{"formula": "Sr2Sn3O8", "sg": "P63mc", "xc": "r2SCAN", "calculated energy band gap [eV]": 2.57}
{"formula": "ZnCr2O4", "sg": "Fd-3m", "lab value": "linear thermal expansion coefficient 7.1 10⁻⁶/K (spinel, mean value)", "xc": "a learned potential, quasi-harmonic to first order, on a structure that the potential relaxed and DFT didn't", "α_c (300 K, MLIP) [10⁻⁶/K]": 4.7}
{"formula": "K2Sr3I8", "sg": "C2/m", "xc": "derived from DFT (r2SCAN)", "r²SCAN bandgap before the G₀W₀ correction [eV]": 4.67}
{"formula": "CaCo2Ge2", "sg": "I4/mmm", "case": "(116) surface", "xc": "r2SCAN", "work function [eV]": 3.82}
{"formula": "ThSiTe", "sg": "I4/mmm", "xc": "the RPA on formation and cohesion (on r2SCAN's orbitals)", "RPA formation energy [eV/atom]": -0.93}
{"formula": "FeNi5", "sg": "C2/m", "xc": "r2SCAN", "magnetization M [μB per atom]": 1.08}
{"formula": "PuNi3-type YNi3", "case": "(0001) slab", "xc": "r2SCAN", "surface energy γ [J/m2]": 1.65}
{"formula": "Ga4Al2O9", "sg": "P-1", "xc": "r2SCAN", "elastic shear modulus [GPa]": 90, "tensile modulus [GPa]": 233}
{"formula": "MgAl2GeN4", "sg": "I-42m", "xc": "r2SCAN", "atomic volume [Å^3/atom]": 11.0}
{"formula": "LiSbSe2", "sg": "R-3m", "xc": "derived from r2SCAN and from AFQMC on cohesion (with the RPA's size correction)", "volumetric cohesive energy E_coh/V from auxiliary-field QMC [eV/Å³]": 0.134}
{"formula": "LiPtAl2", "sg": "Fm-3m", "case": "(331) slab", "xc": "r2SCAN", "work function [eV]": 3.72}
{"formula": "Nb2Cu2Be15", "sg": "R-3m", "xc": "the RPA on the volume (on r2SCAN's orbitals)", "equilibrium volume V_0 within the random phase approximation (RPA) [Å^3/atom]": 9.21}
{"formula": "InAl2N3", "sg": "Cmc2_1", "xc": "evGW0 from r2SCAN", "lowest direct quasiparticle bandgap at the evGW₀ level [eV]": 4.06}
{"formula": "Ca3Bi2Te6", "sg": "R-3m", "xc": "HSE06 with spin-orbit coupling", "HSE06 band-gap energy (SOC included) [eV]": 0.47, "VBM spin splitting (HSE06) [meV]": 0.000, "HSE06 linear spin-splitting constant α_VBM [eV Å]": 0.00, "Rashba character of the spin texture around the valence band maximum in HSE06 [%]": 0.00, "HSE06 spin splitting at the conduction band minimum [meV]": 0.000, "CBM k-linear spin-splitting strength (HSE06+SOC) [eV Å]": 0.00}
{"formula": "NaCaFe2Si4O12", "sg": "P1", "xc": "r2SCAN+U", "elastic shear modulus [GPa]": 65, "tensile modulus [GPa]": 164}
{"formula": "MgNi2O4", "sg": "I4_1/amd", "xc": "HSE06", "remark": "the magnetic order is undecided", "maximum local moment m_max [μ_B]": 0.86, "magnetization [T]": 0.34, "ferromagnetic stabilization energy relative to the lowest competing magnetic order [meV per magnetic atom]": 0.0}
{"formula": "MgAl2SiN4", "sg": "I-42m", "xc": "diffusion Monte Carlo on cohesion (with LDA's fixed nodes)", "diffusion Monte Carlo cohesive energy [eV/atom]": 5.54}
{"formula": "CaIn3", "sg": "Pm-3m", "case": "(211) slab", "xc": "r2SCAN", "surface energy γ [J/m2]": 0.65}
{"formula": "Li3SbO4", "sg": "P2/c", "xc": "r2SCAN", "theoretical density [g/cm3]": 4.55, "E_hull (compound itself excluded from the hull) [meV per atom]": -42, "energy of cohesion [eV/atom]": 4.35}
{"formula": "Fe7Ga", "sg": "I4/mmm", "case": "(001) slab", "xc": "r2SCAN", "surface energy γ [J/m2]": 2.04}
{"formula": "K2Te", "sg": "Fm-3m", "lab value": "cohesive energy 2.52 eV per atom (heats of formation)", "xc": "AFQMC on cohesion (with the RPA's size correction)", "cohesive energy from auxiliary-field quantum Monte Carlo [eV/atom]": 2.55, "ratio of the correlation contribution to the total cohesive energy [%]": 32}
{"formula": "NaCuZn2F7", "sg": "C2/c", "xc": "r2SCAN+U+rVV10", "ΔE_f [eV/atom]": -2.45}
{"formula": "Ca2ScRuO6", "sg": "P2_1/c", "xc": "r2SCAN", "magnetization M [μB per atom]": 0.00}
{"formula": "La5Mo4O16", "sg": "P1", "xc": "r2SCAN+U", "ΔE_f [eV/atom]": -2.99}
{"formula": "Y2BC2", "sg": "I4/mmm", "case": "(105) slab", "xc": "r2SCAN", "surface energy γ [J/m2]": 1.71}
{"formula": "MgHgZn2S4", "sg": "I-42m", "xc": "r2SCAN", "atomic volume [Å^3/atom]": 21.8}
{"formula": "Al2SiS", "sg": "I-42d", "xc": "r2SCAN+rVV10", "theoretical density [g/cm3]": 2.20, "E_hull (compound itself excluded from the hull) [meV per atom]": 92, "energy of cohesion [eV/atom]": 4.28}
{"formula": "Na4Li5(BO3)3", "sg": "C2/c", "xc": "the RPA on formation and cohesion (on r2SCAN's orbitals)", "cohesive energy E_coh from ACFDT-RPA [eV/atom]": 4.75, "RPA formation energy [eV/atom]": -2.369}
{"formula": "Nb2Cr2C3", "sg": "P4/mmm", "xc": "PBEsol", "theoretical density [g/cm3]": 7.10, "E_hull (compound itself excluded from the hull) [meV per atom]": 319, "D(E_F) [per eV per atom]": 0.71}
{"formula": "Zr2TcIn", "sg": "P4/mmm", "xc": "r2SCAN", "atomic volume [Å^3/atom]": 19.9}
{"formula": "inverse spinel Mg2SnO4", "sg": "Imma", "xc": "r2SCAN", "remark": "the crystal is unstable", "reaction energy for O2 evolution [eV per molecule]": 5.61}
{"formula": "Ta3W13", "sg": "Amm2", "xc": "r2SCAN", "ΔE_f [eV/atom]": -0.07}